Calculated properties

When SrPtSn2Si (I4mm, No. 107) (lattice parameters set to BaPtSn2Si values) is calculated with DFT (PBEsol) (remark: without LO-TO splitting), the top optical phonon is 343 cm⁻¹.
When scheelite-type BaMoO4 (+2.4% uniaxial strain parallel to [100]) is calculated with DFT (PBEsol), the computed smallest direct gap is 3.999 eV. When unstrained BaMoO4 (scheelite, I41/a) is measured, the optical gap is 4.47 eV (powder, ball-milled 30 min at 850 rpm, crystallite size 27 nm, UV-Vis absorption).